Calculated properties

Crystal  Space group  Method  Electrical resistivity due to phonon scattering at room temperature in the direction of highest conductivity, calculated with r²SCAN [μΩ·cm]  Resistivity ratio of the least conductive to the most conductive direction at the r2SCAN level  ρ<sub>ph</sub>(77 K) from Ziman's formula with r2SCAN [μΩ·cm]  Temperature coefficient of the phonon-limited resistivity at room temperature in r2SCAN [% per K]  r2SCAN Drude scattering time τ at room temperature [fs]  r2SCAN plasma frequency [eV]
orthorhombic Mg<sub>2</sub>Sc<sub>2</sub>Zr<sub>6</sub>C<sub>3</sub>N<sub>7</sub>  #65  r2SCAN  29.34  1.50  2.11  0.499  14.7  3.06
alpha-Rh<sub>2</sub>As  -  r2SCAN  4.52  1.00  0.68  0.364  27.2  6.31